| Formula | System | Theory | Remark | Result |
|---|---|---|---|---|
| charge-compensated Gd/Ce co-doped polar orthorhombic HfO₂ (Pca2_1) with Gd on 6.25% and Ce on 3.12% of cation sites and vacancies on 1.56% of O sites | zero stress, single Hf₂₉Gd₂CeO₆₃ SQS, single domain, axis 1 ∥ long axis, axis 3 ∥ P (fluorite reference) | GGA-PBEsol | not checked against measurements | piezoelectric constant e33 -1.28 C/m²; piezoelectric constant e31 -1.25 C/m²; piezoelectric constant e32 -1.37 C/m²; piezoelectric constant e15 -0.15 C/m²; piezoelectric constant e24 0.66 C/m² |
| Be-Sn co-doped wurtzite AlN with 25% Be and 25% Sn on the cation sites | fully relaxed, single Al₂₄Be₁₂Sn₁₂N₄₈ SQS, single domain | r²SCAN | not checked against measurements | piezoelectric constant e33 1.56 C/m²; piezoelectric constant e31 -0.50 C/m²; piezoelectric constant e15 -0.19 C/m²; piezoelectric constant e31,f of a clamped film -1.00 C/m² |
| wurtzite Al0.67Sc0.33N with Mg on 8.33% of the cation sites and Si on 8.33% of the cation sites | stress-free, one quasi-random Al24Sc16Si4Mg4N48 cell, single domain | HSE | not checked against measurements | piezoelectric constant e33 2.59 C/m²; piezoelectric constant e31 -0.70 C/m²; piezoelectric constant e15 -0.24 C/m²; piezoelectric constant e31,f of a clamped film -2.45 C/m² |
| polar orthorhombic (Pca21) HfO2 with Y on 6.25% of the cation sites and compensating vacancies on 1.56% of the O sites | (001) film at 0% biaxial strain, one quasi-random Hf30Y2O63 cell, single domain, axis 1 the long one and 3 along the polarization as counted from fluorite | r2SCAN+rVV10 | not checked against measurements | piezoelectric constant e33 -1.34 C/m²; piezoelectric constant e31 -1.34 C/m²; piezoelectric constant e32 -1.38 C/m²; piezoelectric constant e15 -0.19 C/m²; piezoelectric constant e24 0.60 C/m² |
| polar orthorhombic (Pca21) ZrO₂ with Pb on 9.38% of the cation sites and compensating vacancies on 4.69% of the O sites | zero stress, single Zr₂₉Pb₃O₆₁ SQS, single domain, axis 1 ∥ long axis, axis 3 ∥ P (fluorite reference) | r²SCAN | not checked against measurements | piezoelectric constant e33 -1.60 C/m²; piezoelectric constant e31 -1.90 C/m²; piezoelectric constant e32 -2.68 C/m²; piezoelectric constant e15 -0.36 C/m²; piezoelectric constant e24 0.60 C/m² |
| boron-doped wurtzite GaN (8.33% of cation sites) | (0001) film, -1% epitaxial strain, one Ga₄₄B₄N₄₈ SQS supercell, single-domain state | r2SCAN+rVV10 | not checked against measurements | piezoelectric constant e33 0.43 C/m²; piezoelectric constant e31 -0.49 C/m²; piezoelectric constant e15 -0.33 C/m²; piezoelectric constant e31,f of a clamped film -0.60 C/m² |
| charge-compensated Gd/Ce co-doped polar orthorhombic ZrO₂ (Pca2_1) with Gd on 6.25% and Ce on 3.12% of cation sites and vacancies on 1.56% of O sites | zero stress, single Zr₂₉Gd₂CeO₆₃ SQS, single domain, axis 1 ∥ long axis, axis 3 ∥ P (fluorite reference) | GGA-PBEsol | not checked against measurements | piezoelectric constant e33 -1.37 C/m²; piezoelectric constant e31 -0.99 C/m²; piezoelectric constant e32 -1.65 C/m²; piezoelectric constant e15 -0.12 C/m²; piezoelectric constant e24 0.79 C/m² |
| polar orthorhombic (Pca21) Hf0.5Zr0.5O2 with Sc on 6.25% of the cation sites and compensating vacancies on 1.56% of the O sites | (111) film at -2% biaxial strain, one quasi-random Hf15Zr15Sc2O63 cell, single domain, axis 1 the long one and 3 along the polarization as counted from fluorite | r²SCAN | not checked against measurements | piezoelectric constant e33 -1.43 C/m²; piezoelectric constant e31 -1.01 C/m²; piezoelectric constant e32 -1.55 C/m²; piezoelectric constant e15 -0.13 C/m²; piezoelectric constant e24 0.72 C/m² |
| wurtzite BeO with Mg on 8.33% of the cation sites | stress-free, one quasi-random Be44Mg4O48 cell, single domain | HSE | not checked against measurements | piezoelectric constant e33 0.66 C/m²; piezoelectric constant e31 -0.28 C/m²; piezoelectric constant e15 -0.08 C/m²; piezoelectric constant e31,f of a clamped film -0.45 C/m² |
| polar orthorhombic (Pca21) ZrO₂ with Sc on 6.25% of the cation sites and compensating vacancies on 1.56% of the O sites | (111)-oriented film, ε = +1% (biaxial), one Zr₃₀Sc₂O₆₃ special quasirandom structure, monodomain, x1 along the long cell axis, x3 along P referenced to fluorite | GGA-PBEsol | not checked against measurements | piezoelectric constant e33 -1.19 C/m²; piezoelectric constant e31 -1.59 C/m²; piezoelectric constant e32 -1.69 C/m²; piezoelectric constant e15 -0.26 C/m²; piezoelectric constant e24 0.79 C/m² |
| polar orthorhombic (Pca21) Hf₀.₅Zr₀.₅O₂ with La on 6.25% of the cation sites and compensating vacancies on 1.56% of the O sites | (111)-oriented film, ε = +1% (biaxial), one Hf₁₅Zr₁₅La₂O₆₃ special quasirandom structure, monodomain, x1 along the long cell axis, x3 along P referenced to fluorite | LDA | not checked against measurements | piezoelectric constant e33 -1.48 C/m²; piezoelectric constant e31 -1.40 C/m²; piezoelectric constant e32 -1.62 C/m²; piezoelectric constant e15 -0.20 C/m²; piezoelectric constant e24 0.71 C/m² |
| yttrium-doped wurtzite AlN (16.7% of cation sites) | fully relaxed, single Al₄₀Y₈N₄₈ SQS, single domain | r²SCAN | not checked against measurements | piezoelectric constant e33 1.74 C/m²; piezoelectric constant e31 -0.72 C/m²; piezoelectric constant e15 -0.38 C/m²; piezoelectric constant e31,f of a clamped film -1.41 C/m² |